Simulation summary

the study of doping limits (r2SCAN, against HSE06's band edges) gives Tl3InO6 in No. 206 a p-type doping limit relative to the valence band maximum of 1.08 eV and an n-type pinning energy below the CBM of -2.45 eV. r2SCAN+rVV10 predicts that SrLuMgGa2S6F(0001) surface in No. 149 has a surface energy of 0.58 J/m2.